First-principles data

SiO2 on Si(110), Si atom (bonded to 3 O at 1.61 to 1.64 Å and 1 Si at 2.38 Å; 1.1 Å from the defect's centre; 4.1 Å into the amorphous SiO2 from the interface) at an O vacancy (charge 0; 4.7 Å into the amorphous SiO2 from the interface) in a stack by r²SCAN ΔSCF on HSE06 geometries (remark: atoms' shifts narrowly missed their lab check; one small model of the interface; the frozen core made Si's shifts 12% too large in test molecules) => defect-induced shift in the Si 2p binding energy of the same atom -0.71 eV